Simulation summary

| compound | case | method | remark | electric quadrupole interaction constant C_Q(⁶⁷Zn) [MHz] |
|---|---|---|---|---|
| amorphous InGaZnO4 | Zn atom (bonded to 4 O; 2.52 Å from the defect) at an O vacancy holding two H (charge +2; as one H on metal and a hydroxyl; the missing O was bonded to 3 In and 1 Ga; nearest metals In at 2.1 Å, In at 2.2 Å, Ga at 2.3 Å, In at 2.4 Å and Ga at 3.4 Å) | LAK on r2SCAN geometries | such values missed their lab check; a learned potential made the glass | 16.3 |